Computed values

crystal  space group  case  experimental value  method  result
MgSeO<sub>4</sub> (magnesium selenate)  No. 82  S<sub>O</sub> defect, substituted fraction x = 1/16  -  HSE06  lattice parameter a 5.463 Å; cell parameter along the c axis 7.908 Å; mean shortest interatomic distance from the doping site 2.104 Å; change in average atomic volume 2.123 %
Z phase (NbCrN)  -  -  a = 3.037, c = 7.391 Å (Z-phase)  r²SCAN  lattice parameter a 3.009 Å; cell parameter along the c axis 7.356 Å
Zr2TiSnTe8  P2/m  Se substituting for Te (next to 1 Sn, 1 Ti and 1 Zr), 1 in 16  -  r2SCAN+D3(BJ)  lattice parameter a 6.544 Å; lattice constant b 8.038 Å; cell parameter along the c axis 6.906 Å; average distance from the dopant site to its 3 nearest neighbors 2.669 Å; change in average atomic volume -1.086 %
V<sub>9</sub>Ir  No. 12  -  -  r²SCAN  lattice parameter a 12.60 Å; lattice constant b 4.245 Å; cell parameter along the c axis 5.157 Å; calculated density 8.170 g cm⁻³; ⟨d<sub>NN</sub>⟩ 2.527 Å; conventional unit cell angle β 106.4 deg
tetragonal SmNi2Ge2  I4/mmm  -  a = 4.086, c = 9.809 Å (CeAl2Ga2 type)  PBEsol  lattice parameter a 4.054 Å; cell parameter along the c axis 9.897 Å
Zn<sub>4</sub>STe<sub>3</sub>  No. 38  -  -  HSE06  lattice parameter a 4.224 Å; lattice constant b 8.452 Å; cell parameter along the c axis 11.93 Å
Co<sub>4</sub>Pt<sub>5</sub>Zn  No. 123  Fe<sub>Pt</sub> defect (site 1 of 3), dopant: Fe, 5%  -  PBEsol  lattice parameter a 2.691 Å; cell parameter along the c axis 18.06 Å; average distance from the dopant site to its 12 nearest neighbors 2.571 Å; change in average atomic volume -0.670 %
Hf<sub>5</sub>C<sub>4</sub>N  No. 87  -  -  r²SCAN  lattice parameter a 7.306 Å; cell parameter along the c axis 4.616 Å; calculated density 12.87 g cm⁻³; ⟨d<sub>NN</sub>⟩ 2.301 Å; shortest interatomic contact 2.299 Å